Calculated properties

| Crystal | Space group | System | Theory | Remark | Result |
|---|---|---|---|---|---|
| wurtzite AlN | P63mc | C migration by the vacancy mechanism, path: the lowest for long-range travel within one plane, on N's site, paired with a vacancy of N, charge +2 | r2SCAN meta-GGA | a rival form or path lies close; not checked against measurements | Em(ΔV/V0 = -1.5%, hydrostatic strain) 3.422 eV; Em(ΔV/V0 = +1.5%, hydrostatic strain) 3.353 eV; migration energy at -2% biaxial strain in the (001) plane 3.423 eV; migration energy at +2% biaxial strain in the (001) plane 3.270 eV; activation energy for migration in the most favorable orientation, uniaxially stressed along [100] to -1% strain 3.383 eV; activation energy for migration in the most favorable orientation, uniaxially stressed along [100] to +1% strain 3.356 eV |
| diamond cubic elemental silicon | No. 227 | migration of the Sn_Si–V_Si pair, path: the lowest for long-range travel, charge -1 | r2SCAN meta-GGA | this method missed its lab check | Em(ΔV/V0 = -1.5%, hydrostatic strain) 1.406 eV; Em(ΔV/V0 = +1.5%, hydrostatic strain) 1.482 eV; lowest migration barrier over all orientations under -2% biaxial strain in the (001) plane 1.299 eV; lowest migration barrier over all orientations under +2% biaxial strain in the (001) plane 1.485 eV; activation energy for migration in the most favorable orientation, uniaxially stressed along [110] to -1% strain 1.421 eV; activation energy for migration in the most favorable orientation, uniaxially stressed along [110] to +1% strain 1.461 eV |
| ordered Hf₀.₅Zr₀.₅O₂ | No. 7 | interstitial Si (Siᵢ) diffusion, an ordered alloy, path: the lowest for long-range travel along one line, charge +4 | r2SCAN meta-GGA | a rival form or path lies close; not checked against measurements | Em(ΔV/V0 = -1.5%, hydrostatic strain) 2.050 eV; Em(ΔV/V0 = +1.5%, hydrostatic strain) 2.177 eV; migration energy at -2% biaxial strain in the (001) plane 1.901 eV; migration energy at +2% biaxial strain in the (001) plane 2.436 eV; migration energy at -1% strain under uniaxial stress along [100] 2.047 eV; migration energy at +1% strain under uniaxial stress along [100] 2.196 eV |
| monoclinic hafnium dioxide | - | interstitial C (Cᵢ) diffusion, path: the lowest for long-range travel along one line, charge +4 | r2SCAN meta-GGA | a rival form or path lies close; not checked against measurements | Em(ΔV/V0 = -1.5%, hydrostatic strain) 0.427 eV; Em(ΔV/V0 = +1.5%, hydrostatic strain) 0.821 eV; migration energy at -2% biaxial strain in the (001) plane 0.861 eV; migration energy at +2% biaxial strain in the (001) plane 0.496 eV; migration energy at -1% strain under uniaxial stress along [100] 0.444 eV; migration energy at +1% strain under uniaxial stress along [100] 0.850 eV |
| diamond-cubic Ge | Fd-3m | Na migration by the interstitial mechanism, path: the lowest for long-range travel, charge +1 | r2SCAN meta-GGA | this method missed its lab check | Em(ΔV/V0 = -1.5%, hydrostatic strain) 1.000 eV; Em(ΔV/V0 = +1.5%, hydrostatic strain) 0.938 eV; lowest migration barrier over all orientations under -2% biaxial strain in the (001) plane 1.019 eV; lowest migration barrier over all orientations under +2% biaxial strain in the (001) plane 0.911 eV; activation energy for migration in the most favorable orientation, uniaxially stressed along [110] to -1% strain 0.951 eV; activation energy for migration in the most favorable orientation, uniaxially stressed along [110] to +1% strain 0.926 eV |
| rock-salt titanium mononitride | - | migration of the C_N–V_N pair, path: the lowest for long-range travel | GGA-PBEsol | a rival form or path lies close; not checked against measurements | Em(ΔV/V0 = -1.5%, hydrostatic strain) 4.499 eV; Em(ΔV/V0 = +1.5%, hydrostatic strain) 4.271 eV; lowest migration barrier over all orientations under -2% biaxial strain in the (001) plane 4.323 eV; lowest migration barrier over all orientations under +2% biaxial strain in the (001) plane 3.717 eV; activation energy for migration in the most favorable orientation, uniaxially stressed along [100] to -1% strain 4.237 eV; activation energy for migration in the most favorable orientation, uniaxially stressed along [100] to +1% strain 4.237 eV |
| beta-trisilicon tetranitride | - | interstitial Ag (Agᵢ) diffusion, path: the lowest for long-range travel along one line, charge 0 | r2SCAN meta-GGA | the supercell may bias an open shell's anisotropy; not checked against measurements | Em(ΔV/V0 = -1.5%, hydrostatic strain) 0.092 eV; Em(ΔV/V0 = +1.5%, hydrostatic strain) 0.091 eV; migration energy at -2% biaxial strain in the (001) plane 0.114 eV; migration energy at +2% biaxial strain in the (001) plane 0.072 eV; migration energy at -1% strain under uniaxial stress along [100] 0.098 eV; migration energy at +1% strain under uniaxial stress along [100] 0.092 eV |
| fluorite-type cobalt disilicide | No. 225 | migration of the Ga_Co–V_Co pair, path: the lowest for long-range travel | GGA-PBEsol | not checked against measurements | Em(ΔV/V0 = -1.5%, hydrostatic strain) 3.295 eV; Em(ΔV/V0 = +1.5%, hydrostatic strain) 3.043 eV; lowest migration barrier over all orientations under -2% biaxial strain in the (001) plane 3.215 eV; lowest migration barrier over all orientations under +2% biaxial strain in the (001) plane 3.005 eV; activation energy for migration in the most favorable orientation, uniaxially stressed along [100] to -1% strain 3.169 eV; activation energy for migration in the most favorable orientation, uniaxially stressed along [100] to +1% strain 3.127 eV |
| α-wolfram | - | migration of the Al_W–V_W pair, path: the lowest for long-range travel | GGA-PBEsol | this method missed its lab check | Em(ΔV/V0 = -1.5%, hydrostatic strain) 1.961 eV; Em(ΔV/V0 = +1.5%, hydrostatic strain) 1.916 eV; lowest migration barrier over all orientations under -2% biaxial strain in the (110) plane 1.847 eV; lowest migration barrier over all orientations under +2% biaxial strain in the (110) plane 1.825 eV; activation energy for migration in the most favorable orientation, uniaxially stressed along [100] to -1% strain 1.930 eV; activation energy for migration in the most favorable orientation, uniaxially stressed along [100] to +1% strain 1.921 eV |
| boron nitride | No. 216 | migration of the As_N–V_N pair, path: the lowest for long-range travel, charge +1 | r2SCAN meta-GGA | not checked against measurements | Em(ΔV/V0 = -1.5%, hydrostatic strain) 7.343 eV; Em(ΔV/V0 = +1.5%, hydrostatic strain) 7.061 eV; lowest migration barrier over all orientations under -2% biaxial strain in the (001) plane 6.868 eV; lowest migration barrier over all orientations under +2% biaxial strain in the (001) plane 6.484 eV; activation energy for migration in the most favorable orientation, uniaxially stressed along [110] to -1% strain 7.222 eV; activation energy for migration in the most favorable orientation, uniaxially stressed along [110] to +1% strain 7.030 eV |
| MnP-type NiSi | Pnma | Co migration by the vacancy mechanism, path: the lowest for long-range travel along one line, on Ni's site, paired with a vacancy of Ni | GGA-PBEsol | a rival form or path lies close; not checked against measurements | Em(ΔV/V0 = -1.5%, hydrostatic strain) 2.595 eV; Em(ΔV/V0 = +1.5%, hydrostatic strain) 2.549 eV; migration energy at -2% biaxial strain in the (001) plane 2.766 eV; migration energy at +2% biaxial strain in the (001) plane 2.291 eV; migration energy at -1% strain under uniaxial stress along [100] 2.622 eV; migration energy at +1% strain under uniaxial stress along [100] 2.524 eV |
| zinc-blende SiGe | F-43m | Ta migration by the interstitial mechanism, an ordered alloy, path: the lowest for long-range travel, charge +1 | r2SCAN meta-GGA | not checked against measurements | Em(ΔV/V0 = -1.5%, hydrostatic strain) 2.122 eV; Em(ΔV/V0 = +1.5%, hydrostatic strain) 1.893 eV; lowest migration barrier over all orientations under -2% biaxial strain in the (001) plane 2.144 eV; lowest migration barrier over all orientations under +2% biaxial strain in the (001) plane 1.785 eV; activation energy for migration in the most favorable orientation, uniaxially stressed along [110] to -1% strain 2.025 eV; activation energy for migration in the most favorable orientation, uniaxially stressed along [110] to +1% strain 1.916 eV |